{"formula": "interstitial B at the Σ5 (310)[001] symmetric tilt grain boundary in fluorite CoSi2", "case": "most stable interstitial site, one solute atom per 0.89 nm²", "xc": "r2SCAN", "remark": "not checked against measurements", "ΔE_seg (bulk interstitial reference in CoSi₂, negative = segregation favored) [eV]": -2.69}